Calculated properties

Compound	Theory	Log10 of the forward rate constant in s⁻¹ (200 °C)	Log10 of the forward rate constant in s⁻¹ (300 °C)	Log10 of the forward rate constant in s⁻¹ (400 °C)	Log10 of the backward rate constant in s⁻¹ (300 °C, per site at unit coverages)	Log10 of the reaction probability per collision from the gas (300 °C)
surface decomposition of AlCl₂I* to AlCl₂* + I* on the Al termination of Al₃Ta(110)	harmonic transition-state theory on RPBE//rev-vdW-DF2	9.3	9.9	10.4	11.1	0.0